Calculated properties

Task: estimate the DFT-r2SCAN result for a Ga-on-In substitution in indium nitride.
Answer: Bader charge on Ga for defect charge state q = 0 1.65 e

Task: estimate the rev-vdW-DF2 result for SiCl2SiCl3* → SiCl3* + SiCl2* on Si-terminated NiSi2(111) (remark: further bonds break past the saddle).
Answer: d(Si–Si) at the saddle point for the bond being cleaved 2.88 Å, magnitude of the TS imaginary frequency with the slab atoms held fixed 24 cm⁻¹, net atomic Bader charges summed over the adsorbate in the transition state -0.42 e and ΔE_ZPE‡ for the forward reaction -0.04 eV

Q: What does rev-vdW-DF2 give for the Ta_Mo defect in freestanding single-layer 2H-MoS2 at +2% biaxial strain (remark: a lower bound, as the guest's own compounds aren't counted; not checked against measurements)?
A: The E^f(q = 0) at the Mo-rich limit, Ta chemical potential set by bulk bcc Ta is -0.51 eV and the E^f(q = 0) at the S-rich limit, Ta chemical potential set by bulk bcc Ta is -3.15 eV.

Q: What does LAK with a full core hole on r2SCAN geometries give for an O atom (neighbours Ga at 1.85 Å (which has 4 O), Ga at 1.86 Å (4 O), Zn at 2.00 Å (4 O); 2.83 Å from the defect) at an O vacancy (charge +2; the missing O was bonded to 1 In and 2 Ga; nearest metals In at 2.1 Å, Ga at 2.6 Å, Ga at 2.7 Å, Ga at 2.8 Å and Zn at 3.0 Å) in am-InGaZnO4 (spectral broadening 1 eV, measured ZnO peak used as the energy calibration standard) (remark: such values missed their lab check; a learned potential made the glass; includes a lasting rearrangement of the glass)?
A: The rising-edge energy at 0.25 Mb in the O K-edge absorption spectrum is 532.43 eV, the absorption-weighted mean photon energy ⟨E⟩ at the O K edge from 528 to 548 eV is 538.53 eV, the photon energy of the 1st of 3 absorption maxima at the oxygen K edge is 534.5 eV, the O K-edge XAS peak position (peak 2 of 3) is 540.5 eV and the energy of the 3rd of 3 absorption maxima at the oxygen K edge is 545.2 eV.

Q: What does harmonic transition-state theory on optB88-vdW//rev-vdW-DF2 give for the reaction MoNBr3* → MoNBr2* + Br* on Mo/N-terminated β-Mo2N(001) (remark: the same calculation in rev-vdW-DF2 missed its lab check on barriers; the barrier may be far too high, as the path may not begin at the reactant's lowest pose)?
A: The log₁₀ of the forward rate constant kf (s⁻¹) at 200 °C is 9.4, the log₁₀ of the forward rate constant kf (s⁻¹) at 300 °C is 9.9, the log₁₀ of the forward rate constant kf (s⁻¹) at 400 °C is 10.3 and the log10 of the site-normalized backward rate constant in s⁻¹ at unit coverages, 300 °C is 8.9.

Task: estimate the r2SCAN on HSE06 geometries result for a Hf vacancy defect in ordered Hf0.5Zr0.5O2 (space group Pc) (polar orthorhombic phase, Hf and Zr in alternate (001) planes, charge -3, spin 1/2, about C1 symmetry, nucleus: Zr with 7 O at 2.00 to 2.31 Å, 2.14 Å from the atom with the most spin) (remark: this charge is never the stable one).
Answer: ⁹¹Zr nuclear quadrupole coupling constant (NQCC) 22.3 MHz and Voronoi atomic spin population ρ -0.011 electrons

Task: estimate the DFT-PBEsol result for Y5Pd2In4 (space group Pbam) (crystal structure from r2SCAN, cell edges c, a, b in order of increasing length).
Answer: ballistic-limit conductance per cross-sectional area, current crossing the (001) plane 0.398 ×10¹⁵ S/m², ballistic-limit conductance per cross-sectional area, current crossing the (100) plane 0.264 ×10¹⁵ S/m², ballistic-limit conductance per cross-sectional area, current crossing the (010) plane 0.213 ×10¹⁵ S/m², ballistic-limit conductance per cross-sectional area, current crossing the (110) plane 0.258 ×10¹⁵ S/m², ballistic-limit conductance per cross-sectional area, current crossing the (101) plane 0.395 ×10¹⁵ S/m² and ballistic-limit conductance per cross-sectional area, current crossing the (011) plane 0.397 ×10¹⁵ S/m²

Task: estimate the scalar-relativistic Hartree-Fock result for an isolated system of one neutral palladium atom and one neutral mercury atom (b = 0 trajectory on the lowest electronic state found, as a function of relative translational energy) (remark: not checked against measurements).
Answer: closest-approach distance at 1 eV 2.265 Å, closest-approach distance at 3 eV 2.065 Å, closest-approach distance at 10 eV 1.812 Å, closest-approach distance at 30 eV 1.560 Å, closest-approach distance at 100 eV 1.261 Å and closest-approach distance at 300 eV 1.000 Å

Q: What does r2SCAN + Landauer transport give for Mn substituting for Ru at the Σ3 (112)[1-10] symmetric tilt grain boundary in CsCl-type RuAl (2.29 solute atoms per nm²) (remark: this method missed its lab check on pure metals' clean boundaries; what a magnetic solute adds depends strongly on the functional; may not be converged)?
A: The spin-up areal resistance is 1.91 fΩ m² and the RA of the spin-down channel alone is 2.06 fΩ m².

Task: estimate the DFT-r2SCAN result for ruthenium interstitial in amorphous HfSiO4 (in charge state +3, EF = (E_VBM + E_CBM)/2, averaged over the most favourable site per cell) (remark: not checked against measurements; a learned potential made the glass).
Answer: dissolution energy relative to bulk Ru 4.17 eV and solution energy (atomic Ru reference) -2.10 eV

Task: estimate the r2SCAN on r2SCAN+rVV10 geometries result for a C atom (in C2H5; bonded to 2 H and C, and to Al of the surface) of reacted ZnEt2 (split into C2H5Zn (on Al) and C2H5 (on Al)) on clean (111) surface of aluminum (coverage 0.91 × 10¹⁴ cm⁻²) (remark: other products may be lower).
Answer: Bader charge on C in the ground state -0.63 e, Bader atomic charge q(C) in the core-hole final state, hole charge counted -1.31 e and extra electrons in the adsorbate's Bader volumes with the core hole relative to the ground state (overestimate of charge transfer) 0.52

Q: What does DD-RSH-CAM give for a K-on-Zr substitution in m-zirconium dioxide?
A: The (−/0) thermodynamic transition level above the valence band edge is 2.14 eV, the (−/0) thermodynamic transition level below the conduction band edge is 4.14 eV, the (3−/−) thermodynamic transition level above the valence band edge is 2.38 eV and the (3−/−) thermodynamic transition level below the conduction band edge is 3.91 eV.

Q: What does r2SCAN on r2SCAN+rVV10 geometries give for an N atom (bonded to N and C, and to Hf of the surface) of intact adsorbed benzotriazole on a-HfO2 with OH coverage of 6.7 nm⁻² (coverage 0.84 × 10¹⁴ cm⁻²) (remark: one small patch, and a learned potential made the glass)?
A: The Bader charge on N in the ground state is -0.65 e, the Bader atomic charge q(N) in the core-hole final state, hole charge counted is -0.77 e and the extra electrons in the adsorbate's Bader volumes with the core hole relative to the ground state (overestimate of charge transfer) is 0.18.

Q: What does r2SCAN with spin–orbit coupling + Boltzmann transport with a constant mean free path give for Mg2Ir5BeB2 (space group P4/mbm) (r2SCAN lattice parameters and atomic positions) (remark: not checked against measurements)?
A: The three-axis average of the transverse orbital MR at a field-mean free path product of 100 T nm is 5.2 %, the three-axis average of the transverse orbital MR at a field-mean free path product of 1000 T nm is 140 %, the ordinary (orbital) longitudinal magnetoresistance averaged over three axes at a field–mean-free-path product of 100 T nm is 3.2 % and the ordinary (orbital) longitudinal magnetoresistance averaged over three axes at a field–mean-free-path product of 1000 T nm is 55 %.

Q: What does DFT-r2SCAN give for one impact of a neutral 15 eV He atom on bare W(100) (incident along the normal, on a line that passes 1.29 Å from W at the top and 1.64 Å from W at the top, slab at 0 K, at the moment of the greatest force on the projectile) (remark: not checked against measurements; one trajectory, not a mean)?
A: The PE vs. resting slab + distant projectile is 11.53 eV.

Task: estimate the r2SCAN ΔSCF on r2SCAN+rVV10 geometries result for a surface O atom (bonded to In, and to Mo of the adsorbate; 0.8 Å above the adsorbate-free surface's top heavy atom) beside the adsorbed product of the step O-H* + MoO2Cl2 → O-MoO2Cl* + HCl on hydroxylated bixbyite In2O3(111), with 3.4 bridging OH per nm² (coverage 0.56 per nm²) (remark: its lab check passed, but had no case like this; the product may have lower forms; less sure, as electrons probably drifted into a level that the hole pulls down).
Answer: O 1s binding energy (referenced to the vacuum level of the adsorbate-free surface, calibrated to one measured line) 535.95 eV, ΔEB(O 1s) relative to the substrate line 2.08 eV and O 1s final-state shift vs. the substrate line 0.20 eV

Q: What does ωB97M-V//ωB97X-D3(BJ) give for gaseous InMe3(NCMe) (name: (acetonitrile)trimethylindium) (remark: not checked against measurements)?
A: The VIE is 8.24 eV, the AIE is 7.22 eV, the EA_adiab is 0.12 eV and the vertical detachment energy (VDE) of the anion is 1.71 eV.

Task: estimate the B2GP-PLYP-D3(BJ)//ωB97X-D3(BJ) result for gaseous IrF5 (name: iridium pentafluoride) (remark: the singlet is spin-contaminated, so the true gap is probably about twice this).
Answer: Eel(S = 0) − Eel(S = 1) 0.29 eV

Task: estimate the DFT-HSE06 result for a S–Cl defect pair (S_{Si}–Cl_{i}) in silicon (charge 0, spin 1/2, about Cs symmetry, nucleus: S with 2 Si at 2.18 Å, part of the defect, 3.28 Å from the atom with the most spin) (remark: the sign means little, as η is near 1).
Answer: ³³S NQCC -21.4 MHz and asymmetry parameter η 0.97

Q: What does HSE06 ΔSCF on r2SCAN+rVV10 geometries give for a C atom (bonded to 2 H and N) of gaseous N-methylmethanimine (MeNCH2) (isolated molecule)?
A: The C 1s XPS binding energy on the vacuum scale with single-line experimental calibration is 291.91 eV and the C 1s binding energy shift relative to C bonded to 4 H in gas-phase CH4 is 1.07 eV.

Q: What does DLPNO-CCSD(T)/CBS//B3LYP-D4 plus ωB97M-V/SMD solvation with no outer waters and a literature proton hydration energy give for the aqueous half-reaction [Au(H2O)4]³⁺ + 2 e⁻ ⇌ [Au(H2O)2]⁺ + 2 H2O (remark: the same calculation in ωB97M-V/SMD missed its lab check; the method's mean absolute error on like measurements is 0.29 V)?
A: The E° vs SHE is 2.38 V.

Q: What does r2SCAN+rVV10 give for wurtzite Al0.75Sc0.25N with zirconium substituted on 6.25% of cation sites and a compensating cation-vacancy concentration of 2.08% of cation sites ((0001) film, in-plane biaxial strain -3%, a single quasi-random Al32Sc12Zr3N48 configuration)?
A: The V/N_cation is 22.29 Å³, the ratio of the c to the a lattice parameter is 1.604, the u_avg (wurtzite internal parameter) is 0.3888 and the mean biaxial stress (tension positive) is -10.2 GPa.

Task: estimate the ωB97M-V//PBE0-D3(BJ) in PySCF result for the gas-phase reaction Ir(CH2CHCHCH2)Cp → Ir(CH2CHCHCH2) + Cp (remark: not checked against measurements).
Answer: molar enthalpy of reaction at 298 K 519.2 kJ/mol

Task: estimate the PBE0-D3(BJ)//ωB97X-D3(BJ) result for the gas-phase dissociative electron attachment e⁻ + TiCl3(SMe) → TiCl2(SMe)⁻ + Cl (remark: not checked against measurements).
Answer: Eth (thermochemical, 0 K) 2.15 eV